Formula & Space group & System & Functional & Remark & Result \\
\hline
alpha-quartz SiO2 & P3221, trigonal & H–N defect pair (H_{i}–N_{O}), net spin 1 μB at charge -1 and 0 μB at charge -2, in a metastable form at charge -2 & HISS & one charge is never the lowest (negative U); the pair isn't bound at some charges; such values missed their lab check & vertical absorption energy for exciting an electron from the defect at charge -2 to the conduction band 4.50 eV; vertical emission energy for radiative hole capture at charge state -2 4.47 eV \\
HfZrO4 & Pc & Si on Hf's site next to a vacancy of O, on the O site with 2 Hf + 1 Zr neighbours at a mean 2.11 Å, net spin 0 μB at charge 0 and 1 μB at charge -1, in a metastable form at charge 0 & DFT-r2SCAN & such energies were too low in their lab check & vertical absorption energy for exciting an electron from the defect at charge -1 to the conduction band 1.68 eV \\
4H-SiC & P63mc, hexagonal & vacancy–Sc defect pair (V_{C}–Sc_{Si}), on the hexagonal site of C and the quasi-cubic site of Si, net spin 0 μB at charge -1 and 1 μB at charge -2 & DFT-HSE06 & the spin is unsure; a lower electronic state was found; such energies were too low in their lab check & vertical absorption energy for exciting an electron from the defect at charge -2 to the conduction band 0.93 eV; vertical emission energy for radiative hole capture at charge state -2 2.22 eV \\
Si & - & Si–Ge defect pair (Si_{i}–Ge_{Si}), net spin 0 μB at charge +2 and 1 μB at charge +1 & DFT-HSE06 & one charge is never the lowest (negative U); such energies were too low in their lab check & vertical absorption energy for exciting an electron from the defect at charge +1 to the conduction band 0.78 eV; vertical emission energy for radiative hole capture at charge state +1 0.36 eV \\
monoclinic HfO2 & P21/c, monoclinic & oxygen–hafnium divacancy (V_{O}–V_{Hf}), on the O site with 3 Hf neighbours at a mean 2.08 Å, net spin 0 μB at charge -2 and 1 μB at charge -3, in a metastable form at charge -3 & DD-r2SCAN & such values missed their lab check & vertical absorption energy for exciting an electron from the defect at charge -3 to the conduction band 2.44 eV \\
monoclinic ZrO2 & P21/c & N on O's site, on the O site with 3 Zr neighbours at a mean 2.09 Å, net spin 0 μB at charge +3 and 1 μB at charge +2, in a metastable form at charge +3 & DFT-r2SCAN & one charge is never the lowest (negative U); a lower electronic state was found; the host also self-traps holes; such energies were too low in their lab check & E_opt (vertical), hole photoionization to the valence band from charge +3 1.19 eV \\
α-Al2O3 & - & H–Mg defect pair (H_{i}–Mg_{Al}), net spin 0 μB at charge 0 and 1 μB at charge -1, in a metastable form at charge 0 & HISS & one charge is never the lowest (negative U); such values missed their lab check & vertical absorption energy for exciting an electron from the defect at charge -1 to the conduction band 7.02 eV; vertical emission energy for radiative hole capture at charge state -1 2.43 eV \\
hexagonal La2O3 & P-3m1 & Sb on La's site, net spin 0 μB at charge 0 and 1 μB at charge -1 & DFT-r2SCAN & one charge is never the lowest (negative U); such energies were too low in their lab check & vertical absorption energy for exciting an electron from the defect at charge -1 to the conduction band 2.27 eV \\
cubic ZnS & - & substitutional N impurity at the S site (N_{S}), net spin 0 μB at charge +1 and 1 μB at charge 0 & DFT-r2SCAN & it has rearranged away from the named sites; one charge would lose its carrier to a band; such energies were too low in their lab check & E_opt (vertical), hole photoionization to the valence band from charge +1 2.70 eV \\
anatase (TiO2) & - & substitutional Fe impurity at the Ti site (Fe_{Ti}), net spin 5 μB at charge -1 and 4 μB at charge -2 & DFT-r2SCAN & one charge would lose its carrier to a band; depends on the cell's size; such energies were too low in their lab check & vertical absorption energy for exciting an electron from the defect at charge -2 to the conduction band 0.11 eV \\
ZnTe & - & H at an interstitial site (H_{i}), net spin 0 μB at charge +1 and 1 μB at charge 0 & HISS & one charge is never the lowest (negative U); such values missed their lab check & vertical absorption energy for exciting an electron from the defect at charge 0 to the conduction band 1.65 eV; vertical emission energy for radiative hole capture at charge state 0 0.97 eV; E_opt (vertical), hole photoionization to the valence band from charge +1 2.59 eV \\
beta-Ga2O3 & - & substitutional S impurity at the O site (S_{O}), on the O site with 3 Ga neighbours at a mean 1.91 Å, net spin 1 μB at charge +3 and 0 μB at charge +2 & DFT-r2SCAN & one charge is never the lowest (negative U); one charge would lose its carrier to a band; the host also self-traps holes; such energies were too low in their lab check & E_opt (vertical), hole photoionization to the valence band from charge +3 0.87 eV \\
GaAs & - & vacancy–C defect pair (V_{As}–C_{As}), net spin 1 μB at charge -1 and 0 μB at charge -2 & DFT-r2SCAN & one charge is never the lowest (negative U); the pair isn't bound at some charges; such energies were too low in their lab check & vertical absorption energy for exciting an electron from the defect at charge -2 to the conduction band 0.62 eV; vertical emission energy for radiative hole capture at charge state -2 0.33 eV \\
beta-Si3N4 & P63/m, hexagonal & substitutional C impurity at the Si site (C_{Si}), net spin 0 μB at charge -2 and 1 μB at charge -3 & HISS & one charge is never the lowest (negative U); such values missed their lab check & vertical absorption energy for exciting an electron from the defect at charge -3 to the conduction band 2.70 eV; vertical emission energy for radiative hole capture at charge state -3 3.92 eV \\
Ge & - & C–Bi defect pair (C_{Ge}–Bi_{Ge}), net spin 0 μB at charge +1 and 1 μB at charge 0 & DFT-HSE06 & such energies were too low in their lab check & vertical absorption energy for exciting an electron from the defect at charge 0 to the conduction band 0.66 eV; vertical emission energy for radiative hole capture at charge state 0 0.13 eV \\
AlN & - & substitutional C impurity at the Al site (C_{Al}), net spin 1 μB at charge -2 and 0 μB at charge -3, in a metastable form at charge -3 & DFT-HSE06 & it has rearranged away from the named sites; one charge is never the lowest (negative U); such energies were too low in their lab check & vertical absorption energy for exciting an electron from the defect at charge -3 to the conduction band 1.75 eV; vertical emission energy for radiative hole capture at charge state -3 3.84 eV \\
wurtzite BeO & P63mc, hexagonal & substitutional B impurity at the Be site (B_{Be}), net spin 1 μB at charge -2 and 0 μB at charge -3, in a metastable form at charge -3 & HISS & it has rearranged away from the named sites; one charge is never the lowest (negative U); such values missed their lab check & vertical absorption energy for exciting an electron from the defect at charge -3 to the conduction band 3.95 eV; vertical emission energy for radiative hole capture at charge state -3 6.89 eV \\